DFT results

- Si(001)-(2×1)-Cl surface with SB steps (rebonded), reaction H(g) + Cl* → HCl(g) (abstraction by a radical) at a surface Si atom that is rebonded to a step, in-plane supercell area 4.73 nm²: HSE06-D3(BJ)//r²SCAN+rVV10 with a CCSD(T) cluster correction (remark: r2SCAN+rVV10 missed its lab check on barriers) activation energy from the adsorbed state 0.53 eV, E_TS − E(separated reactants) 0.50 eV, barrier for the back reaction of the adsorbed products 1.02 eV, energetic span δE, max(E_j − E_i) with state j after state i, desorption included 0.53 eV
- Al2SiO5 glass, reaction Al-O + H2O → Al-OH + H-O of one molecule with one Al-O bond, at one representative 1.87 Å Al–O bond, attacked Al coordinated by 5 O, leaving O by 4 Al at 84°, 123° and 138° to that bond: rev-vdW-DF2 on r²SCAN+rVV10 geometries (remark: barely checked against measurements; a learned potential made the glass; other bonds change too; probably about 0.2 eV too low, to judge by coupled cluster on molecules; the search is unsure in glasses with a metal; the highest of 2 saddles; includes the molecule's move from another atom, where it may react more easily) activation energy relative to the molecule's lowest-energy state next to the bond 2.09 eV
- Ge(100)-(2×1), with one H on each dimer atom, etch step (*Ge)GeF3 + HF(g) → *GeH + GeF4(g) (HF breaking the last Ge-Ge back bond; once the site has reacted with 2 HF), 1.28 nm² cell: HSE06-D3(BJ)//r²SCAN+rVV10 (remark: r2SCAN+rVV10 missed its lab check on barriers; a lower path may exist) activation energy from the adsorbed state 2.25 eV, energy of the transition state with respect to the infinitely separated reactants 1.89 eV
- amorphous TiO2 with 4.1 OH per nm², reaction O-H* + RuCpEt(CO)2 → O-RuEt(CO)2* + CpH (RuCpEt(CO)2 = dicarbonyl(cyclopentadienyl)(ethyl)ruthenium), 1.46 nm² cell: rev-vdW-DF2//r²SCAN+rVV10 (remark: r2SCAN+rVV10 missed its lab check on barriers; a higher saddle may lie on the way; one patch of a glass that a learned potential made) activation barrier from the adsorbed state 1.26 eV, energy of the transition state with respect to the separated reactants 0.44 eV